Calculated properties

According to PET-OMAD-S (machine-learned potential), HfZr₂TiSi₈ in Amm2 has a VRH shear modulus G of 93.21 GPa, an isotropic Young's modulus in the Voigt–Reuss–Hill (VRH) scheme of 225.5 GPa and a Poisson's ratio ν_H in the Hill approximation of 0.210. According to LMBJ, Pt substituting for Cu (6-fold site) in CuFeSe2 in P-42m (1 in 8) (remark: doubtful) has a total spin moment m_s of the cell of 0.001 μB and a highest spin moment of any atom of 3.362 μB. At the r2SCAN+D3(BJ) level, the neutral V_Se defect (next to 1 Hf and 2 Zr) in Hf₃ZrS₆Se₂ in Pm (24-site supercell) shows a mean outward relaxation of the nearest neighbours around the defect of 0.049 Å and a maximum host-atom displacement of 0.102 Å. According to HISS+SOC, an IrGe(100) slab in Pnma (5.6-Å-thick slab) (remark: doubtful) has a DOS near E_F (about ±0.2 eV) of 0.478 states/eV per atom. According to r2SCAN+rVV10, a 3R-calcium digermanide(11-20) slab (9.9-Å-thick slab) (remark: doubtful: it includes the strain energy of another functional's geometry) has an E_surf of 1.14 J/m². According to PBEsol+D3(BJ), the P_N defect in copper(I) nitrate in R-3c (sublattice concentration 1/8) (remark: doubtful: it includes the strain energy of another functional's geometry) has a substitution energy E_sub of -4.17 eV. At the PBEsol level, MgInVCl₆ in P312 (remark: doubtful: the result may have an error that comes from the set-up or the analysis) shows a highest spin moment of any atom of 1.814 μB. At the PBEsol level, Mg substituting for Al (site 9 of 9) in InAl9Sb10 in P1 (1 in 18) shows a substitution energy E_sub of 0.33 eV.